Calculated properties

compound; symmetry; system; functional; remark; result
CH3CCH(ads) → CH2CCH(ads) + H(ads) on Si-terminated TaSi2(10-12); -; -; harmonic transition-state theory on rev-vdW-DF2; this method missed its lab check on barriers; "log10 of the rate constant of the forward reaction in s⁻¹ at 200 °C 7.1; log10 of the rate constant of the forward reaction in s⁻¹ at 300 °C 8.1; log10 of the rate constant of the forward reaction in s⁻¹ at 400 °C 8.7; log10 of the reactive sticking probability at 300 °C 0.0"
the gas-phase ion-pair formation e⁻ + NEt → H2CN⁺ (rearranged) + CH3⁻ + e⁻; -; parent molecule: ethylnitrene; B2GP-PLYP-D3(BJ)//ωB97X-D3(BJ); not checked against measurements; thermodynamic threshold energy at 0 K 8.30 eV
a shorted capacitor of polar (Pca21) Hf0.5Zr0.5O2 (001) between W(110) electrodes; -; 8 cation planes thick, ordered alloy, bcc W strained to fit the film, single domain, polarization counted from cubic fluorite, with Si in place of all the outermost cations at its top interface; RPBE on r2SCAN+rVV10 geometries; "not checked against measurements; an interface reacted; such voltages were far off in lab checks, mostly with the wrong sign"; built-in potential at zero displacement field (top minus bottom electron barrier) -0.28 V
the reaction CH3CH(CH3)OH* → CH3CH(CH3)O* + H* on Cu(111); -; -; r2SCAN+rVV10//rev-vdW-DF2; not checked against measurements; reaction energy E_rxn, non-interacting separate adsorbates -0.41 eV
gas-phase dissociative ionization e⁻ + TaCl4(OMe) → TaCl3(OMe) + Cl⁺ + 2 e⁻; -; -; ωB97M-V//ωB97X-D3(BJ); not checked against measurements; thermodynamic threshold energy at 0 K 16.80 eV
clean CoSi2(111) with the surface stacking sequence Si/Co/Si; -; "surface Co atom (bonded to 7 Si, and to C of the adsorbate; 0.3 Å below the adsorbate-free surface's top heavy atom) beside reacted Mo(CO)6 (split into C5MoO5 (on Co and Si) and CO (on Co)), surface coverage 0.91 nm⁻²"; RPBE ΔSCF on r2SCAN+rVV10 geometries; "its lab check passed, but had no case like this; other products may be lower"; Co 2p3/2 core-level shift with respect to the substrate line 0.50 eV
oxygen vacancy in amorphous In–Ga–Zn–O (In:Ga:Zn = 1:1:4); -; number of atoms: 156, sample index: 1, Fermi level: CBM, reference: ½O2; r²SCAN; "a learned potential made the glass; not checked against measurements"; E_f + E_m (lowest formation energy, long-range migration barrier), q = +2 3.55 eV
indium(III) antimonide (InSb); No. 216; intrinsic-type stacking fault on the (111) plane, ε_zz = +3% (z ∥ plane normal), enthalpy at the corresponding fixed σ_zz, repeat distance 43 Å; TASK on r2SCAN geometries; "not checked against measurements; a shift away from the gap comes only from the repetition"; "calculated decrease in band gap -0.006 eV; valence-band offset relative to the perfect crystal (positive when the edge is higher) 0.007 eV; ΔE_c relative to the perfect crystal (positive = higher in energy) 0.013 eV"
gaseous ScH; -; name: scandium monohydride; ωB97X-D3(BJ); a ground state's spin is unsure; "energy of zero-point vibrations 0.094 eV; harmonic vibrational frequency 1522 cm⁻¹"
an isolated pair of neutral Ne atoms; -; lowest electronic state found; scalar-relativistic r2SCAN; -; "energy difference ΔE between the second-lowest and lowest electronic configurations found at a separation of 0.1 Å 0.88 eV; energy difference ΔE between the second-lowest and lowest electronic configurations found at a separation of 0.125 Å 0.69 eV; energy difference ΔE between the second-lowest and lowest electronic configurations found at a separation of 0.25 Å 0.36 eV; energy difference ΔE between the second-lowest and lowest electronic configurations found at a separation of 0.3 Å 0.32 eV; energy difference ΔE between the second-lowest and lowest electronic configurations found at a separation of 0.35 Å 0.09 eV; energy difference ΔE between the second-lowest and lowest electronic configurations found at a separation of 0.4 Å 0.04 eV"
SiCl4 on β-Si3N4(0001) with 6.0 Si-H and 6.0 NH per nm²; -; molecular adsorption, coverage 0.67 nm⁻²; r2SCAN+rVV10; -; "slab deformation energy 0.00 eV; E(adsorbate in adsorbed geometry) − E(relaxed free adsorbate) 0.00 eV; E_int between the deformed adsorbate and surface -0.38 eV; dispersion component of the adsorption energy from the nonlocal correlation functional -0.28 eV; ΔZPE of adsorption 0.01 eV; maximum harmonic frequency of the adsorbate 616 cm⁻¹"
gas-phase dissociative electron attachment e⁻ + ZrCp(OH) → Zr(OH) + Cp⁻; -; -; B2GP-PLYP-D3(BJ)//ωB97X-D3(BJ); "not checked against measurements; spin-contaminated"; thermodynamic threshold energy at 0 K 2.91 eV
nonpolar o-phase (Pbcn) ZrO2 (001) film with 6 layers of metal ions and vacuum on both sides; -; orientation given for a 5.0 × 5.6 × 5.2 Å bulk cell, each surface carrying 1 adsorbed H2O per 28 Å²; LDA on r2SCAN+rVV10 geometries; "the same calculation in r2SCAN+rVV10 missed its lab check; the Pbcn crystal isn't quite a minimum; it may have no barrier to the lower form; rough, as the bare film leaves this phase; only metastable"; adsorption energy per H2O relative to the bare film (negative if favorable) -1.470 eV
the reaction TiF4* + AlCl3* → AlCl3F* + TiF3* on Al-terminated Al3Ti(110); -; -; harmonic transition-state theory on rev-vdW-DF2; this method missed its lab check on barriers; "lg(k_f/s⁻¹) at 200 °C, site-normalised, unit coverages 2.7; lg(k_f/s⁻¹) at 300 °C, site-normalised, unit coverages 4.5; lg(k_f/s⁻¹) at 400 °C, site-normalised, unit coverages 5.7; 300 °C reverse rate constant per site at unit coverages, log10(k/s⁻¹) 12.0"
2H polytype of WS2 (P63/mmc) with phosphorus replacing 6.25% of the sulfur (2.3×10²¹ dopant atoms per cm³); -; bulk layered structure, periodically repeated neutral impurities, r2SCAN+rVV10 lattice of the pure host, spin-orbit coupling not included; TASK on r2SCAN+rVV10 geometries; the same calculation in HSE06 missed its lab check; "optical (conductivity) effective mass of holes in the c direction (undoped host, RBA, same carrier density) 1.17 m_0; optical mass for E ⊥ c in the rigid-band model of the undoped crystal at matched hole density 0.724 m_0"
amorphous sp²-bonded BN; -; one NH3 molecule; rev-vdW-DF2 on r2SCAN+rVV10 geometries; "not checked against measurements; the glass is a bond-switching model; for the intact gas, which may also react with the glass; in some cells counted from a lower form of the glass"; median over 5 cells of the minimum solution energy (relative to the free gas, negative if bound) -1.64 eV